DFT results

Ag1 Au1 Mg1 Y1 (No. 139)
functional: HSE06
heat of formation: -0.51 eV/atom

O6 Sb1 Sr3 (No. 148), substitutional tantalum impurity at the strontium site (site 1 of 2), substituted fraction x = 1/12
functional: r²SCAN
cell length a: 5.917 Å
lattice parameter c: 14.42 Å
mean distance between the dopant and its 6 nearest neighbours: 2.015 Å
change in cell volume per atom: -5.679 %

Be1 Si1 Te4 Tl2 (No. 121), (100)-oriented surface, 8.3 Å slab
functional: GGA-PBEsol
E_vac − E_CBM: 4.80 eV

Al3 Ni1 Ti12 (No. 123), substitutional germanium impurity at the aluminum site (site 2 of 2), substituted fraction x = 1/6
functional: PET-MAD-S 1.6 (machine-learned potential)
ΔE_sub: -0.83 eV

Ge1 Hf1 Rh1 (No. 157)
functional: r²SCAN
cell length a: 6.570 Å
lattice parameter c: 3.924 Å

Cd1 Cl6 V2 (No. 12), free-standing 2D crystal, 2 ML
functional: r2SCAN+rVV10
remark: not the ground state
average nearest-neighbor distance: 2.503 Å
thickness between the outermost atoms: 8.667 Å
mean layer spacing: 5.785 Å

Al1 Cu3 (No. 194), (10-10)-oriented surface, 8.9 Å slab
functional: optB86b-vdW
remark: doubtful
work function φ: 4.64 eV

At1 H4 N1 (No. 215)
functional: r2SCAN+D3(BJ)
me*: 0.23 m₀